Computed values

InAlP2 in P-4m2, interstitial Co; G0W0@r²SCAN + r²SCAN relaxation energies (remark: a lower state may be missing; less sure for a partly filled d or f shell; a doubtful quasiparticle; not converged with the cell's size; not checked against measurements); (-1/0) defect level above the top of the valence band: 2.06 eV
Zn2SnO4 in P4122, Se on O's site, on the 8d site with 3 Zn + 1 Sn neighbours at a mean 2.04 Å; DD-RSH-CAM (remark: the host's gap may be too wide); (+2/+4) defect level above the top of the valence band: 1.86 eV; (+2/+4) defect level below the bottom of the conduction band: 2.92 eV; (0/+2) defect level above the top of the valence band: 2.35 eV; (0/+2) defect level below the bottom of the conduction band: 2.43 eV
zinc-blende ZnSe in F-43m, interstitial H, net spin 1 μB at charge 0 and 0 μB at charge -1; DD-r²SCAN (remark: one charge is never the lowest (negative U)); (-1/0) defect level above the top of the valence band: 1.37 eV; (-1/0) defect level below the bottom of the conduction band: 1.44 eV
rhombohedral LaAlO3 in R-3c, no. 167, interstitial H atom neighboring Ca incorporated on the La sublattice, most stable configuration of each charge state; HSEsol (remark: the pair may not be bound; not checked against measurements); (-2/0) defect level above the top of the valence band: 4.63 eV
cubic ordered ZnSe0.25S0.75 in P-43m, no. 215, Te incorporated on the S sublattice, atomically ordered alloy; DD-RSH-CAM (remark: a charge may not be stable; not converged with the cell's size); (+1/+2) defect level above the top of the valence band: 0.17 eV; (+1/+2) defect level below the bottom of the conduction band: 3.53 eV; (0/+1) defect level above the top of the valence band: 0.36 eV; (0/+1) defect level below the bottom of the conduction band: 3.35 eV
cubic ordered In0.25Al0.75P in P-43m, no. 215, Ba incorporated on the In sublattice, atomically ordered alloy; r²SCAN with HSE06 band edges (remark: the host's gap may be too narrow; this method missed its lab check); (0/+1) defect level above the top of the valence band: 0.66 eV; (0/+1) defect level below the bottom of the conduction band: 1.74 eV; (-1/0) defect level above the top of the valence band: 1.13 eV; (-1/0) defect level below the bottom of the conduction band: 1.28 eV
4H-SiC, interstitial H atom neighboring a Si-on-C antisite defect, C k-site, spin moment 0 μB at q = +1, 1 μB at q = 0, not the ground-state structure at q = 0 but a metastable one; r2SCAN (remark: one charge is never the lowest (negative U); this method missed its lab check); (0/+1) defect level above the top of the valence band: 1.82 eV; (0/+1) defect level below the bottom of the conduction band: 0.79 eV
extra Fe atom in OSG (SiCOH) with a methyl group on every Si, ensemble mean over amorphous models, lowest-energy site in each; r²SCAN+rVV10 on r²SCAN geometries (remark: not checked against measurements; the glass is a bond-switching model); (+1/+2) defect level above the top of the valence band: 1.77 eV; (0/+1) defect level above the top of the valence band: 3.15 eV; (-1/0) defect level above the top of the valence band: 4.96 eV
wurtzite GaN in P63mc, Mn on Ga's site next to Sn on Ga's site, net spin 3 μB at charge +2 and 4 μB at charge +1; DD-r²SCAN (remark: the pair isn't bound at some charges); (+1/+2) defect level above the top of the valence band: 0.60 eV; (+1/+2) defect level below the bottom of the conduction band: 3.09 eV
beta-Ga2O3 in C2/m, no. 12, Zr incorporated on the Ga sublattice neighboring C incorporated on the O sublattice, most stable configuration of each charge state; HSE06 (remark: the pair may not be bound; its two charges lie on unlike sites or axes; not checked against measurements); (-1/+1) defect level above the top of the valence band: 3.25 eV; shift per unit pressure of the (+1/-1) defect level measured from the valence band edge, E_T − E_V: 19 meV/GPa; pressure dependence of the (+1/-1) level depth below E_C, d(E_C − E_T)/dP: 27 meV/GPa
monoclinic ZrO2 in P2_1/c, no. 14, Ti incorporated on the Zr sublattice neighboring C incorporated on the O sublattice, most stable configuration of each charge state; r2SCAN (remark: its two charges lie on unlike sites or axes; not checked against measurements); (-2/+2) defect level above the top of the valence band: 2.42 eV; shift per unit pressure of the (+2/-2) defect level measured from the valence band edge, E_T − E_V: 13 meV/GPa; pressure dependence of the (+2/-2) level depth below E_C, d(E_C − E_T)/dP: -12 meV/GPa
β-Si3N4, interstitial O atom neighboring P incorporated on the Si sublattice, total magnetization (μB): 1 for q = -2, 0 for q = -3, metastable minimum for q = -3; HSE06 (remark: one charge is never the lowest (negative U)); (-3/-2) defect level above the top of the valence band: 4.48 eV; (-3/-2) defect level below the bottom of the conduction band: 1.28 eV
1T-HfS2 in P-3m1, no. 164, Cu incorporated on the Hf sublattice; DD-RSH-CAM (remark: less sure for a partly filled d or f shell; a lower state may be missing; a charge may not be stable; this method missed its lab check); (-2/-1) defect level above the top of the valence band: 0.47 eV; (-2/-1) defect level below the bottom of the conduction band: 1.60 eV
ordered Hf0.5Zr0.5O2 in Pc, no. 7, Cr incorporated on the Hf sublattice, total magnetization (μB): 2 for q = 0, 3 for q = -1; HISS (remark: this method missed its lab check); (-1/0) defect level above the top of the valence band: 1.80 eV; (-1/0) defect level below the bottom of the conduction band: 4.69 eV
an extra Co atom in amorphous MgSiO3, mean over cells' lowest sites; DD-PBE0 on r²SCAN geometries (remark: not checked against measurements; a learned potential made the glass); (+2/+3) defect level above the top of the valence band: 1.23 eV; (+1/+2) defect level above the top of the valence band: 4.81 eV; (-1/+1) defect level above the top of the valence band: 5.96 eV
an extra Ir atom in amorphous MgAl2O4, mean over cells' lowest sites; r²SCAN+rVV10 on r²SCAN geometries (remark: not checked against measurements; a learned potential made the glass); (+2/+3) defect level above the top of the valence band: 1.11 eV; (+1/+2) defect level above the top of the valence band: 1.18 eV; (0/+1) defect level above the top of the valence band: 2.55 eV; (-1/0) defect level above the top of the valence band: 2.59 eV
vacancy–substitutional complex V_Se–Al_W in a freestanding 2H-WSe2 sheet; rev-vdW-DF2 (remark: such values missed their lab check); (0/+1) defect level above the top of the valence band: 0.01 eV; (0/+1) defect level below the bottom of the conduction band: 1.59 eV; (+1/0) charge transition level relative to the vacuum level: -5.30 eV; (-1/0) defect level above the top of the valence band: 0.85 eV; (-1/0) defect level below the bottom of the conduction band: 0.75 eV; (0/-1) charge transition level relative to the vacuum level: -4.46 eV
α-quartz SiO2 in P3_221, no. 154, O vacancy neighboring F incorporated on the O sublattice, total magnetization (μB): 0 for q = +3, 1 for q = +2, metastable minimum for q = +2; r2SCAN (remark: one charge is never the lowest (negative U); the pair isn't bound at some charges; an unsure charge correction; this method missed its lab check); (+2/+3) defect level above the top of the valence band: 2.25 eV; (+2/+3) defect level below the bottom of the conduction band: 4.36 eV
substitutional Sb on the Se site in freestanding 1T-ZrSe2 monolayer; r²SCAN+rVV10 (remark: such values missed their lab check); (+1/+2) defect level above the top of the valence band: 0.08 eV; (+1/+2) defect level below the bottom of the conduction band: 0.76 eV; (+2/+1) charge transition level relative to the vacuum level: -5.91 eV; (0/+1) defect level above the top of the valence band: 0.33 eV; (0/+1) defect level below the bottom of the conduction band: 0.51 eV; (+1/0) charge transition level relative to the vacuum level: -5.65 eV
zinc-blende AlP in F-43m, Bi on P's site; DD-RSH-CAM (remark: spin-orbit coupling matters here, and is left out); (0/+1) defect level above the top of the valence band: 0.36 eV; (0/+1) defect level below the bottom of the conduction band: 2.13 eV
extra Sn atom in PSG with P:Si = 1:8, ensemble mean over amorphous models, lowest-energy site in each; PBEsol on r²SCAN geometries (remark: not checked against measurements; the glass is a bond-switching model; charge or spin leaves the guest in some cells; inside a band); (+2/+3) defect level above the top of the valence band: -1.51 eV
fluorite CeO2, interstitial Pt atom; DD-RSH-CAM (remark: a lower state may be missing; spin-orbit coupling matters here, and is left out; less sure for a partly filled d or f shell; r2SCAN misplaces the host's 4f levels; this method missed its lab check); (+4/+5) defect level above the top of the valence band: 0.62 eV; (+4/+5) defect level below the bottom of the conduction band: 4.51 eV; (+2/+4) defect level above the top of the valence band: 2.11 eV; (+2/+4) defect level below the bottom of the conduction band: 3.03 eV
tetragonal ordered Ga0.5Al0.5Sb in P-4m2, no. 115, As incorporated on the Ga sublattice, atomically ordered alloy; r²SCAN+rVV10 with HSE06 band edges (remark: spin-orbit coupling matters here, and is left out); (0/+1) defect level above the top of the valence band: 0.52 eV; (0/+1) defect level below the bottom of the conduction band: 0.58 eV
sinoite (Si2N2O), Al incorporated on the Si sublattice neighboring Al incorporated on the Si sublattice, most stable configuration of each charge state; HSEsol (remark: one charge would lose its carrier to a band; not checked against measurements); (0/+1) defect level above the top of the valence band: -0.05 eV; shift per unit pressure of the (+1/0) defect level measured from the valence band edge, E_T − E_V: 14 meV/GPa; pressure dependence of the (+1/0) level depth below E_C, d(E_C − E_T)/dP: 45 meV/GPa